rev-vdW-DF2 gives the reaction Ru(CH2CHCHCH2)(PhEt)* + O* → Ru(cyclo[C(CH2CH2)CHCHCHCHCH])(CH2CHCHCH2)* + OH* on Ru(10-15) precovered with 5.9 O per nm² (1.69 nm² cell, PhEt: ethylbenzene) (remark: this method missed its lab check on clean surfaces' barriers; the layer rearranges into a higher form than its reference, and a lower one may exist; the search may have missed a lower arrangement of the layer; further bonds break past the saddle) an activation energy relative to the separately adsorbed reactants of 1.45 eV.

r²SCAN+rVV10 gives a neutral S atom on Si's site in biaxially strained H-covered Si(001)-(2×1), ε = +3.0% (surface cell area 2.51 nm²) (remark: the dopant has lost some of that site's bonds) a d_avg of the S–host bonds with S in atomic layer 6 of 2.37 angstrom.

HSE06 predicts that N on O's site next to Zn on Ga's site in β-Ga2O3 in C2/m (in its lowest form at each charge) (remark: the pair may not be bound; the supercell may bias an open shell's anisotropy; not checked against measurements) has a lowest of the three principal elastic dipole components, charge -1, Fermi level pinned to the VBM (positive = lattice dilation) of 4.5 eV, an intermediate principal value of the elastic dipole tensor (positive = expansive) for charge state -1, Fermi level at the VBM of 6.9 eV and a highest elastic dipole principal value for the defect with charge -1, Fermi level at the top of the valence band (expansion positive) of 9.1 eV.

r2SCAN gives tellurium on the oxygen site in c-indium(III) oxide (spin magnetic moments of 1 and 0 μB in charge states +5 and +4, respectively) (remark: one charge is never the lowest (negative U); it has rearranged away from the named sites; an unsure charge correction; one charge would lose its carrier to a band; such energies were too low in their lab check) a vertical emission energy for recombination of a conduction band electron with the defect in charge state +5 of 0.91 eV.